Calculated properties

- Sr₂B₂O₅ (P2₁/c, No. 14): r2SCAN position of the strongest Raman peak 1243 1/cm, percentage share of the strongest Raman line in the spectrum's area 14, Raman scattering efficiency of the most intense mode 12 ×10⁻⁹ per cm per sr, Raman efficiency summed over all modes 81 ×10⁻⁹ per cm per sr, average electronic dielectric constant 2.73
- AlCsF₄ (P6̄2m, No. 189): r2SCAN position of the strongest Raman peak 695 1/cm, percentage share of the strongest Raman line in the spectrum's area 19, Raman scattering efficiency of the most intense mode 3.0 ×10⁻⁹ per cm per sr, Raman efficiency summed over all modes 16 ×10⁻⁹ per cm per sr, average electronic dielectric constant 2.08
- C₄H₇KO₆ (Cc, No. 9): r2SCAN+rVV10 and r2SCAN position of the strongest Raman peak 3022 1/cm, percentage share of the strongest Raman line in the spectrum's area 12, Raman scattering efficiency of the most intense mode 42 ×10⁻⁹ per cm per sr, Raman efficiency summed over all modes 340 ×10⁻⁹ per cm per sr, average electronic dielectric constant 2.35
- Hg3Se2Cl2 (I213): r2SCAN+rVV10 and r2SCAN position of the strongest Raman peak 181 1/cm, percentage share of the strongest Raman line in the spectrum's area 31, Raman scattering efficiency of the most intense mode 1700 ×10⁻⁹ per cm per sr, Raman efficiency summed over all modes 5600 ×10⁻⁹ per cm per sr, average electronic dielectric constant 5.53
- BiGa₂AlB₄O₁₂ (C2, No. 5): r2SCAN position of the strongest Raman peak 643 1/cm, percentage share of the strongest Raman line in the spectrum's area 19, Raman scattering efficiency of the most intense mode 17 ×10⁻⁹ per cm per sr, Raman efficiency summed over all modes 94 ×10⁻⁹ per cm per sr, average electronic dielectric constant 3.63
- Hg (P6/mmm, No. 191): r2SCAN position of the strongest Raman peak 60 1/cm
- InBa₃Cl₃F₆ (P6₃/m, No. 176): r2SCAN position of the strongest Raman peak 460 1/cm, percentage share of the strongest Raman line in the spectrum's area 29, Raman scattering efficiency of the most intense mode 36 ×10⁻⁹ per cm per sr, Raman efficiency summed over all modes 120 ×10⁻⁹ per cm per sr, average electronic dielectric constant 2.71
- In₂Ag₂SiS₆ (Cc, No. 9): r2SCAN position of the strongest Raman peak 301 1/cm, percentage share of the strongest Raman line in the spectrum's area 13, Raman scattering efficiency of the most intense mode 730 ×10⁻⁹ per cm per sr, Raman efficiency summed over all modes 5600 ×10⁻⁹ per cm per sr, average electronic dielectric constant 5.85
- Bi₂Mg₂Sr (P3̄m1, No. 164): r2SCAN+rVV10 and r2SCAN position of the strongest Raman peak 89 1/cm, percentage share of the strongest Raman line in the spectrum's area 40, Raman scattering efficiency of the most intense mode 1600 ×10⁻⁹ per cm per sr, Raman efficiency summed over all modes 4000 ×10⁻⁹ per cm per sr, average electronic dielectric constant 10.23
- WCa₂BaN₄ (Pmn2₁, No. 31): r2SCAN position of the strongest Raman peak 431 1/cm, percentage share of the strongest Raman line in the spectrum's area 12, Raman scattering efficiency of the most intense mode 110 ×10⁻⁹ per cm per sr, Raman efficiency summed over all modes 930 ×10⁻⁹ per cm per sr, average electronic dielectric constant 4.83
- AlCuBr₄ (P4̄2c, No. 112): r2SCAN+rVV10 and r2SCAN position of the strongest Raman peak 209 1/cm, percentage share of the strongest Raman line in the spectrum's area 36, Raman scattering efficiency of the most intense mode 230 ×10⁻⁹ per cm per sr, Raman efficiency summed over all modes 620 ×10⁻⁹ per cm per sr, average electronic dielectric constant 3.51
- Y₂VO₈P (I4̄m2, No. 119): r2SCAN position of the strongest Raman peak 927 1/cm, percentage share of the strongest Raman line in the spectrum's area 25, Raman scattering efficiency of the most intense mode 130 ×10⁻⁹ per cm per sr, Raman efficiency summed over all modes 510 ×10⁻⁹ per cm per sr, average electronic dielectric constant 3.55
- TiBaTeO₆ (P312, No. 149): r2SCAN position of the strongest Raman peak 693 1/cm, percentage share of the strongest Raman line in the spectrum's area 45, Raman scattering efficiency of the most intense mode 340 ×10⁻⁹ per cm per sr, Raman efficiency summed over all modes 750 ×10⁻⁹ per cm per sr, average electronic dielectric constant 3.70
- SrGe₂O₅ (Cmce, No. 64): r2SCAN position of the strongest Raman peak 570 1/cm, percentage share of the strongest Raman line in the spectrum's area 32, Raman scattering efficiency of the most intense mode 110 ×10⁻⁹ per cm per sr, Raman efficiency summed over all modes 340 ×10⁻⁹ per cm per sr, average electronic dielectric constant 3.62
- ReLiO₂F₄ (P4̄2₁m, No. 113): r2SCAN+rVV10 and r2SCAN position of the strongest Raman peak 1064 1/cm, percentage share of the strongest Raman line in the spectrum's area 28, Raman scattering efficiency of the most intense mode 140 ×10⁻⁹ per cm per sr, Raman efficiency summed over all modes 510 ×10⁻⁹ per cm per sr, average electronic dielectric constant 2.63
- TiCaSi₂O₇ (C2, No. 5): r2SCAN position of the strongest Raman peak 949 1/cm, percentage share of the strongest Raman line in the spectrum's area 11, Raman scattering efficiency of the most intense mode 39 ×10⁻⁹ per cm per sr, Raman efficiency summed over all modes 350 ×10⁻⁹ per cm per sr, average electronic dielectric constant 3.63
- Al17O21N3 (P1): r2SCAN position of the strongest Raman peak 220 1/cm, percentage share of the strongest Raman line in the spectrum's area 6, Raman scattering efficiency of the most intense mode 2.5 ×10⁻⁹ per cm per sr, Raman efficiency summed over all modes 39 ×10⁻⁹ per cm per sr, average electronic dielectric constant 3.18
- MgGeS₃O₁₂ (R3c, No. 161): r2SCAN position of the strongest Raman peak 665 1/cm, percentage share of the strongest Raman line in the spectrum's area 19, Raman scattering efficiency of the most intense mode 42 ×10⁻⁹ per cm per sr, Raman efficiency summed over all modes 220 ×10⁻⁹ per cm per sr, average electronic dielectric constant 2.51
- C5A3 (Al₆Ca₅O₁₄): r2SCAN position of the strongest Raman peak 603 1/cm, percentage share of the strongest Raman line in the spectrum's area 17, Raman scattering efficiency of the most intense mode 13 ×10⁻⁹ per cm per sr, Raman efficiency summed over all modes 77 ×10⁻⁹ per cm per sr, average electronic dielectric constant 2.92
- zinc blende BN: r2SCAN position of the strongest Raman peak 1044 1/cm, percentage share of the strongest Raman line in the spectrum's area 100, Raman scattering efficiency of the most intense mode 72 ×10⁻⁹ per cm per sr, Raman efficiency summed over all modes 72 ×10⁻⁹ per cm per sr, average electronic dielectric constant 4.45; vs experimental value: electronic permittivity 4.5 (zincblende)
- ZnGa2SeS3 (P1): r2SCAN position of the strongest Raman peak 215 1/cm, percentage share of the strongest Raman line in the spectrum's area 29, Raman scattering efficiency of the most intense mode 670 ×10⁻⁹ per cm per sr, Raman efficiency summed over all modes 2300 ×10⁻⁹ per cm per sr, average electronic dielectric constant 5.80
- NiAs-type NbS (P63/mmc): r2SCAN position of the strongest Raman peak 309 1/cm
- Nb₂Ba₂O₇ (Cmc2₁, No. 36): r2SCAN position of the strongest Raman peak 95 1/cm, percentage share of the strongest Raman line in the spectrum's area 10, Raman scattering efficiency of the most intense mode 230 ×10⁻⁹ per cm per sr, Raman efficiency summed over all modes 2300 ×10⁻⁹ per cm per sr, average electronic dielectric constant 4.41
- C15 ZrZn2 (Fd-3m): r2SCAN position of the strongest Raman peak 158 1/cm